{"compound": "C23H22BrN3O3", "space_group": "P1", "method": "r2SCAN+rVV10 shifted to the HSE06 gap", "RI (λ = 589 nm, close to the ac-plane normal)": 1.67, "refractive index at 589 nm in a direction 25° from the a axis": 1.76, "index of refraction at 589 nm for light polarized 27° from the c-axis": 1.86}
{"compound": "YRhZnGe2", "space_group": "I-4m2", "method": "DFT-HSE06", "calculated E_gap [eV]": 0.00}
{"compound": "AgAuIn2Se4", "space_group": "I-42m", "method": "r2SCAN+rVV10", "interband ε2 at 3 eV": 4.0, "interband ε2 at 5 eV": 6.9}
{"compound": "orthorhombic PdS2", "space_group": "Pbca", "method": "HSE06 + SOC", "smallest eigenvalue of the electron effective-mass tensor [m_0]": 0.34, "largest principal electron effective mass [m_0]": 1.9, "DOS effective mass md* of the conduction band [m_0]": 1.6, "effective density of states in the conduction band at room temperature [cm^-3]": 5.1e+19, "hole mass [m_0]": 0.69, "effective mass of holes mh along the lowest-mass direction [m_0]": 0.31}
{"compound": "ScWCr", "space_group": "Imma", "method": "DFT-r2SCAN", "total DOS at the Fermi energy calculated with SOC [per eV per atom]": 0.97, "cohesive energy with SOC [eV/atom]": 4.84}
{"compound": "Zn3FeInO6", "space_group": "R3m", "method": "r2SCAN+U", "rate of change of the band gap with pressure [meV/GPa]": 17.1, "calculated ∂Eg/∂(ln V) [eV]": -2.81, "calculated dE_g^dir/d ln V [eV]": -2.81, "d ln μ/d ln V of the magnetic moment μ": 0.11, "bulk modulus (K) [GPa]": 164}
{"compound": "Ni3Al2", "space_group": "P4/mmm", "method": "DFT-r2SCAN", "average partial charge on nickel by Bader partitioning [e]": -1.27, "average partial charge on aluminum by Bader partitioning [e]": 1.91}
{"compound": "BaLaTe4", "space_group": "C2/m", "method": "r2SCAN+rVV10", "shear modulus [GPa]": 18.7, "Young's modulus [GPa]": 48.0, "Poisson's ratio (μ)": 0.28, "volumetric mass density [g/cm3]": 6.05, "bulk modulus (K) [GPa]": 35.3, "universal anisotropy": 1.4}
{"compound": "Ni3S8", "space_group": "R-3", "method": "DFT-r2SCAN", "Js [T]": 0.070, "spin polarization ratio at the Fermi level [%]": 27}
{"compound": "RaSr3Co4O12", "space_group": "P1", "method": "r2SCAN+U", "average partial charge on radium by Bader partitioning [e]": 1.67, "average partial charge on strontium by Bader partitioning [e]": 1.68, "average partial charge on cobalt by Bader partitioning [e]": 1.61, "average partial charge on oxygen by Bader partitioning [e]": -1.09}
{"compound": "Cu2CrTi3S8", "space_group": "R-3m", "method": "DFT-r2SCAN", "net magnetization [Bohr magnetons per atom]": 0.05}
{"compound": "Rb3La3ZrTe8", "space_group": "R-3m", "method": "r2SCAN+rVV10", "rubidium electric field gradient (Vzz) [×10²¹ V/m²]": -3.12, "EFG asymmetry (Rb)": 0.05, "magnitude of the Rb quadrupole coupling constant [MHz]": 10.1, "frequency of the uppermost Rb NQR line [MHz]": 5.03, "lanthanum electric field gradient (Vzz) [×10²¹ V/m²]": 3.16, "EFG asymmetry (La)": 0.12}